At the PBEsol level, W3NbC2N2 [Pmm2] shows a bulk elastic modulus of 385 GPa.
According to EAM (force field), Zr2WAu [Fm-3m] has a bulk elastic modulus of 156 GPa.
According to SevenNet-0 (machine-learned potential), BaBO3 [P1] has a bulk elastic modulus of 40 GPa.
At the PBEsol level, HfV2Rh9 [P-3m1] shows a bulk elastic modulus of 272 GPa.